DFT results

r2SCAN+U shifted to the HSE06 gap predicts that Fe₃LaBa₂O₉ [P3̄m1, No. 164] has a no(589 nm) of 1.93 and an index of refraction along c at a wavelength of 589 nm of 2.18.

r2SCAN shifted to the HSE06 gap predicts that NaBN2H6 [P21/c] has a n (λ = 589 nm, E at 20° to c) of 1.56, a refractive index along the b axis at 589 nm of 1.57 and a real part of the refractive index at 589 nm with the electric field 46° off the a axis of 1.60.

r2SCAN+rVV10 shifted to the HSE06 gap predicts that ScCsS₂ [R3̄m, No. 166] has a no(589 nm) of 2.47 and an index of refraction along c at a wavelength of 589 nm of 2.35.

r2SCAN+U shifted to the HSE06 gap gives NpSc₂FeO₈ [Cmmm, No. 65] an index of refraction for a-polarized light (589 nm) of 2.44, a refractive index along the b axis at 589 nm of 2.27 and an index of refraction along c at a wavelength of 589 nm of 2.56.

r2SCAN shifted to the HSE06 gap predicts that Pd₂P₂O₇ [C2/m, No. 12] has a real part of the refractive index at 589 nm with the electric field 31° off the a axis of 1.72, a n (λ = 589 nm, E at 54° to c) of 2.14 and a refractive index along the b axis at 589 nm of 2.14.

r2SCAN shifted to the HSE06 gap predicts that TaCaAsO₆ [P3̄1c, No. 163] has a no(589 nm) of 2.00 and an index of refraction along c at a wavelength of 589 nm of 1.86.

r2SCAN shifted to the HSE06 gap predicts that Hf2ON2 [P1] has a n (λ = 589 nm, E at 31° to c) of 2.58, a refractive index at 589 nm in a direction 27° from the b axis of 2.59 and a refractive index at 589 nm in a direction 64° from the b axis of 2.62.

r2SCAN shifted to the HSE06 gap gives SnSrRb₂O₄ [I4̄, No. 82] a no(589 nm) of 1.72 and an index of refraction along c at a wavelength of 589 nm of 1.70.